Q: What does PBEsol ΔSCF on HSE06 geometries give for a Ge atom (bonded to 2 Si at 2.40 to 2.65 Å and 2 Ge at 2.45 to 2.51 Å; 2.1 Å from the defect's centre; 4.6 Å into the Si0.5Ge0.5 from the interface) at a Ge vacancy (charge -2; 3.5 Å into the Si0.5Ge0.5 from the interface) in a stack of fully strained Si₀.₅Ge₀.₅ epilayer on (001)-oriented silicon (remark: atoms' shifts narrowly missed their lab check; one small model of the interface)?
A: The Ge 2p core-level shift (CLS) referenced to the same atom in the defect-free cell is -0.74 eV, the initial-state component of the Ge 2p CLS vs. the same atom in the defect-free cell is -0.66 eV and the final-state (screening) contribution to the Ge 2p binding energy shift relative to the same atom in the defect-free structure is -0.08 eV.